Computed values

According to transition-state theory on rev-vdW-DF2//r2SCAN+rVV10, RuO4 adsorbed on a full inhibitor layer of octylphosphonic acid (bound by OctPO3H2 + OH* → PC8H18O3* + H2O; 4.1 per nm²) on amorphous SiO2 with 4.1 OH per nm² (1.45 nm² cell) (remark: not checked against measurements; one patch of a glass that a learned potential made; the slab has a lower form; with estimated vibrations) has an activation energy of non-dissociative desorption at 250 °C (Arrhenius) of 0.39 eV, a 150 °C rate constant for desorption as the intact molecule, as log10(k/s⁻¹) of 10.7, a 250 °C rate constant for desorption as the intact molecule, as log10(k/s⁻¹) of 11.6 and a 350 °C rate constant for desorption as the intact molecule, as log10(k/s⁻¹) of 12.2.